Simulation summary

r2SCAN predicts that Al2B in R-3m, No. 166 has a volume of 12.6 Å³ per atom. r2SCAN+rVV10 predicts that MoSi2O6 in C2/m (no spin) has a density of 3.76 g/cm³, a cohesive energy of 6.27 eV/atom and a states at Fermi level of 0.401 per eV per atom. r2SCAN+rVV10 gives a Nb4AuAgBr4F24(102) slab in P-1, No. 2 a surface energy of 0.15 J/m². r2SCAN gives AlGaO3 in R3c, No. 161 a shear modulus of 132 GPa and a Young's modulus of 336 GPa. r2SCAN+rVV10 gives In5Tl6AuRb6Cs2 in R-3, No. 148 a shear modulus of 9 GPa and a Young's modulus of 22 GPa. r2SCAN+rVV10 gives VRhS3 in P2_1/c, No. 14 a calculated band gap of 0.47 eV. r2SCAN gives La5Ga2O2 in Ima2 a volume of 26.8 Å³ per atom. PBEsol gives Pb8Pd3Ni5CoZr8 in R3m, No. 160 (remark: the magnetic order is undecided) a net magnetic moment of 0.07 μB per atom.